{"compound": "monoclinic Co4 Ni1 Pd1", "space_group": "No. 10", "method": "DFT (PBEsol)", "K0 [GPa]": 231}